Computed values

According to DFT-r2SCAN, monoclinic La4RhPt in P2_1/m has a heat of formation of -0.73 eV per atom.
According to DFT-r2SCAN, cubic Ba2BiTaO6 in Fm-3m has an electron density-of-states effective mass of 2.7 m_0, a Nc at 300 K of 1.1e+20 per cm³, an energy difference between the first and second conduction bands of 0.16 eV, a hole effective mass of 0.39 m_0, a mh* (DOS) of 0.95 m_0 and an effective density of states at the valence band edge at 300 K of 2.3e+19 per cm³.
According to DFT-r2SCAN, triclinic TiTaSbO6 in P-1 has a Sb 5p electron count per atom (filled states) of 1.4, an occupied Sb 5p band center relative to the valence band maximum of -3.62 eV, an O 2p electron count per atom (filled states) of 4.9 and an occupied O 2p band center relative to the valence band maximum of -2.98 eV.
At the DFT-r2SCAN level, hexagonal Cu3SeS in P6_3mc shows a ρ × λ (worst axis) of 19.5 ×10⁻¹⁶ Ω m².
At the DFT-r2SCAN level, triclinic NiInZrS3 in P-1 shows a Ni 3d electron count per atom (filled states) of 8.7, an EF-referenced center of mass of the occupied Ni 3d partial DOS of -2.04 eV, an In 5s electron count per atom (filled states) of 1.8, an EF-referenced center of mass of the occupied In 5s partial DOS of -3.34 eV, an In 5p electron count per atom (filled states) of 1.0 and a Zr 4d electron count per atom (filled states) of 2.8.
According to r²SCAN+rVV10, triclinic C14H9LaN2O10 in P-1 has an EFG tensor eigenvalue Vzz for La of 6.60 ×10²¹ V/m², a quadrupole asymmetry parameter for lanthanum of 0.97, a magnitude of the La quadrupole coupling constant of 32.9 MHz and a maximum lanthanum nuclear quadrupole resonance (NQR) frequency of 6.32 MHz.
According to DFT-r2SCAN, monoclinic ordered Cu2Ga0.5Al0.5 in C2/m has a plasma energy ħω_p of 7.96 eV, a vF,rms of 11.8 ×10⁵ m/s, a ρ0λ product of 9.42 ×10⁻¹⁶ Ω m², a smallest principal plasma frequency of 7.08 eV, a ħω_p (max) of 8.52 eV and a resistivity × MFP along the best axis of 8.60 ×10⁻¹⁶ Ω m².
According to r²SCAN+U, monoclinic PbCuNiF6 in C2/c has an EFG tensor eigenvalue Vzz for Pb of 9.28 ×10²¹ V/m², a quadrupole asymmetry parameter for lead of 0.99, an EFG tensor eigenvalue Vzz for Cu of 29.9 ×10²¹ V/m², a quadrupole asymmetry parameter for copper of 0.02, a magnitude of the Cu quadrupole coupling constant of 159 MHz and a maximum copper nuclear quadrupole resonance (NQR) frequency of 79.5 MHz.
At the DFT-r2SCAN level, monoclinic AgAuP3 in C2/m shows a bulk modulus B of 81 GPa.
According to DFT-r2SCAN, monoclinic Sr2LaRuO6 in C2/m has a total magnetic moment per atom of 0.00 μB/atom.
At the r²SCAN+rVV10 shifted to the HSE06 gap level, triclinic C14H12O5S in P-1 shows a long-wavelength limit of the optical refractive index n∞ of 1.78, an ε∞ of 3.16, a refractive index at a wavelength of 589 nm of 1.83, a double refraction at long wavelengths of 0.429, a refractive-index anisotropy at 589 nm of 0.509 and a constringence of 17.
At the r²SCAN+U+rVV10 level, K3CaCr2Cl9 in P-3m1 shows a K 3p electron count per atom (filled states) of 6.0, an EF-referenced center of mass of the occupied K 3p partial DOS of -14.64 eV, a Cr 3d electron count per atom (filled states) of 4.6, an EF-referenced center of mass of the occupied Cr 3d partial DOS of -2.62 eV, a Cl 3p electron count per atom (filled states) of 5.7 and an EF-referenced center of mass of the occupied Cl 3p partial DOS of -4.38 eV.
At the DFT-r2SCAN level, tetragonal Zr5Ru4Rh in P4/mmm shows an interband part of Im ε(ω) at a photon energy of 0.5 eV of 62, an interband part of Im ε(ω) at a photon energy of 0.75 eV of 42, an interband part of Im ε(ω) at a photon energy of 1 eV of 32, an interband part of Im ε(ω) at a photon energy of 1.25 eV of 25, an interband part of Im ε(ω) at a photon energy of 1.5 eV of 26 and an interband part of Im ε(ω) at a photon energy of 2 eV of 18.
At the DFT-r2SCAN level, orthorhombic HfNb2Sb in Cmcm shows a Hf 5d electron count per atom (filled states) of 3.3, an EF-referenced center of mass of the occupied Hf 5d partial DOS of -2.30 eV, a Nb 4d electron count per atom (filled states) of 4.3, an EF-referenced center of mass of the occupied Nb 4d partial DOS of -1.83 eV, a Sb 5s electron count per atom (filled states) of 1.4 and an EF-referenced center of mass of the occupied Sb 5s partial DOS of -10.78 eV.
According to DFT-r2SCAN, monoclinic Ca2IrCu2 in C2/c has a Ca 3d PDOS at EF (states/eV/Ca atom) of 0.22, an Ir 5d PDOS at EF (states/eV/Ir atom) of 0.53 and a Cu 3d PDOS at EF (states/eV/Cu atom) of 0.10.
At the DFT-r2SCAN level, Ba2Mg16Al in R3m shows a mean Ba Bader volume of 32.0 Å³, a mean Mg Bader volume of 22.4 Å³ and a mean Al Bader volume of 45.2 Å³.
According to DFT-r2SCAN, LiCu2PSe4 in I-42m has a heat of formation of -0.44 eV per atom.
At the DFT-r2SCAN level, tetragonal CsRb2OsO4 in I-4m2 shows a total magnetic moment per atom of 0.00 μB/atom.
At the DFT-r2SCAN level, L21 TbAg2In shows an electronic density of states at the Fermi level N(EF) of 0.33 per eV per atom.
At the r²SCAN+rVV10 level, monoclinic Np(HF2)F4 in C2/m shows a me*[001] of 30 m_0.
According to DFT-r2SCAN, tetragonal CrRuIr2 in P4/mmm has an interband part of Im ε(ω) at a photon energy of 3 eV of 32 and an interband part of Im ε(ω) at a photon energy of 5 eV of 6.7.
At the r²SCAN + spin-orbit coupling level, CaSO4 in I41/amd shows a valence-band spin-splitting energy of 0.00 meV, a spin-splitting coefficient αVB of 0.00 eV Å, an energy separation of the spin-split conduction bands of 0.00 meV and a spin-splitting coefficient α for conduction electrons of 0.00 eV Å.
At the DFT-r2SCAN level, tetragonal SrRhPtGe2 in I-4m2 shows an interband part of Im ε(ω) at a photon energy of 3 eV of 13 and an interband part of Im ε(ω) at a photon energy of 5 eV of 6.1.
According to r²SCAN+U, Mn3Cr2V(PO4)6 in P1 has a V/N of 11.8 Å³ per atom.